Computed values

At the CAM-B3LYP level, AcAgOS (space group P4/nmm) (on the lattice of AcAgOSe) shows a calculated bandgap of 4.72 eV.
According to HSE06, TiRu5 (space group P-62m, #189) has a calculated bandgap of 0.00 eV.
According to HSE03, CuAl2-type Fe2B (at 16 GPa) has a calculated bandgap of 0.00 eV. In the lab, Fe2B (I4/mcm) at ambient pressure shows a band gap of 0 eV (a metal, no gap).
At the Hartree-Fock level, ordered La2Se1.5S0.5Po (space group Cm, #8) shows a calculated bandgap of 7.44 eV.
According to PBEsol, Ba2Sb2O7 (space group Imma, #74) has a calculated bandgap of 1.22 eV.
According to B3PW91, CdGaPSe (space group R3m) has a calculated bandgap of 1.80 eV.
According to HLE16, MgLu2GeO6 (space group R-3) has a calculated bandgap of 5.44 eV.
According to r²SCAN, FePdCu2 (space group P4mm, #99) (-2% uniaxial strain along [100]) has a calculated bandgap of 0.00 eV.
According to rMS-RPBEl, BaCu2As2 (space group P4/nmm, #129) has a calculated bandgap of 0.00 eV.
According to HSE06, NiCo2Si2 (space group P3m1, #156) has a calculated bandgap of 0.00 eV.
At the HSE06 level, LaBiO4 (space group I41/a, #88) shows a calculated bandgap of 2.74 eV.
At the r²SCAN level, CuAlSTe (space group Cc) (+2% biaxial strain in the (001) plane) shows a calculated bandgap of 1.73 eV.